When Mo thermal ALD on Mo(110) with MoI4 as the precursor and SiH4 as the co-reactant (doses: 10 Pa for 2 s then 100 Pa for 10 s, with 5 s purges) is calculated with a mean-field microkinetic model on r²SCAN+rVV10//rev-vdW-DF2 (worse than guessing on published processes) (remark: this model missed its lab check; self-limited growth, with solid MoSi2 favoured), the net number of Mo atoms deposited per unit area per cycle at 100 °C is 0.59 atoms/nm² and the net number of Mo atoms deposited per unit area per cycle at 200 °C is 3.3 atoms/nm².